DFT results

- Fe2ZrAl in #225: r2SCAN ΔEf -0.1 eV per atom
- V(SH)S in P21/m: r2SCAN+rVV10 CBM effective mass 4.10 m_0
- Ga2Sn3 in #139: r2SCAN shortest Ga–Sn distance 3.08 angstrom
- Na3Mg2RuO6 in #12: r2SCAN C46 5.1 GPa
- Y12Cu6Al in #204: r2SCAN cell volume per atom 25 Å3/atom
- Ti2NbSe6 in #12: r2SCAN+rVV10 titanium electric field gradient (Vzz) -2.88 ×10²¹ V/m², asymmetry parameter of the electric field gradient at Ti 0.13, magnitude of the Ti quadrupole coupling constant 17.2 MHz, max. NQR freq. (Ti) 3.68 MHz, niobium electric field gradient (Vzz) -6.38 ×10²¹ V/m², asymmetry parameter of the electric field gradient at Nb 0.22
- PaTcSiH2 in #63: r2SCAN Pa-6d N(EF) per eV per Pa atom 0.59, Pa-5f N(EF) per eV per Pa atom 1.32, Tc-4d N(EF) per eV per Tc atom 0.62, Si-3p N(EF) per eV per Si atom 0.15, H-1s N(EF) per eV per H atom 0.017
- CsAg2MoCl8 in #2: r2SCAN+U+rVV10 ħω_p 0.80 eV, RMS Fermi velocity 1.77 ×10⁵ m/s, electrical resistivity times electron MFP 150 ×10⁻¹⁶ Ω m², smallest principal plasma frequency 0.30 eV, maximum plasma energy ħω_p 1.21 eV, product of bulk resistivity and mean free path (ρ0λ) along the optimal axis 69.6 ×10⁻¹⁶ Ω m²